Simulation summary

| Crystal | Space group | Case | Theory | Remark | Result | expt. |
|---|---|---|---|---|---|---|
| ordered Hf0.5Ti0.5MoN | Pm, no. 6 | neutral Mo-on-Ti antisite defect (Mo_Ti), 24-atom supercell, referenced to the pure elements | r²SCAN | - | formation energy 2.07 eV | - |
| dimolybdenum carbide(001) slab | Pnnm, no. 58 | 10.5 Å thin film | HSE | - | workfunction 4.48 eV | Mo2C (phase not stated): work function 4.74 eV |
| Mg4N11PSc4Sn4 | P1, no. 1 | near pair | r²SCAN | doubtful: the reference from which the result counts may be unsound | pair binding energy (negative = bound) 0.117 eV | - |
| L12 Fe3Pt | Pm-3m | Cd substituting for Pt, 1 in 8 | PET-OMat-S (machine-learned potential) | - | energy of substitution 1.64 eV | - |
| Fr2GeP2 | Ibam, no. 72 | neutral vacancy on the P sublattice (V_P), simulation box of 30 atoms | GAM | - | total spin magnetic moment of the cell 1 μB; largest local spin magnetic moment μ_spin 0.179 μB | - |
| MnSb2Te4 | P-1 | - | r²SCAN0 | not the ground state; doubtful: it relaxed to a cell whose proportions differ from the given one's by over 8% | calculated largest eigenvalue gap in the neighborhood of the Fermi level 1.872 eV; calculated E_LUMO − E_HOMO 1.872 eV; largest local spin magnetic moment μ_spin 4.706 μB | - |
| TiV3N | P4/mmm | - | GGA-PBEsol | doubtful: the cell and its end members may not have kept one structure | mixing energy relative to Ti4N and V4N in the Pm-3m structure -0.981 meV per atom | - |
| ordered Li3Ta0.5Nb0.5O4 | P-1, no. 2 | - | MACE-MPA-0 (machine-learned potential) | doubtful: the cell and its end members may not have kept one structure | mixing energy relative to Li3TaO4 and Li3NbO4 in the C2/m structure -0.830 meV per atom | - |
| Al5Co4Ni(110) slab | P4/mmm, no. 123 | 4.0 Å thin film | LDA | doubtful: it includes the strain energy of another functional's geometry | surface energy γ 2.55 J m⁻² | - |
| Ba2SnTe3 | P-3m1 | - | MACE-MPA-0 (machine-learned potential) | - | VRH shear modulus G 18.38 GPa; Young's modulus (Voigt–Reuss–Hill average) 46.05 GPa; elastic constant C11 54.04 GPa; elastic constant C12 15.11 GPa; elastic constant C13 22.98 GPa; elastic constant C33 49.52 GPa | - |
| ScPt2Ag | I4/mmm | Li substituting for Ag, 1 in 8 | PET-OMat-S (machine-learned potential) | - | energy of substitution -0.77 eV | - |
| BaScCuSe3 | Cmcm | - | B3PW91 | - | calculated energy band gap 1.84 eV | - |